DFT results

Compound, Symmetry, System, Functional, Result
hafnium dioxide (HfO2), -, 2D form, HSE, theoretical energy gap 6.53 eV
monoclinic Pt4Zn3Si3, P2/m, -, GGA-PBE, average volume per atom 16.0 A^3/atom
monoclinic ordered NbMoSe2.5S0.5, Pm, (001) in-plane biaxial strain of +2.4%, PET-OMAD-S (machine-learned potential), ΔE vs. the undeformed cell 8.476 meV atom⁻¹; average in-plane stress (tensile positive) 3.015 GPa
tetragonal ordered Ba0.5Sr0.5TiO3, P4/mmm, -, GGA-PBE, average volume per atom 12.6 A^3/atom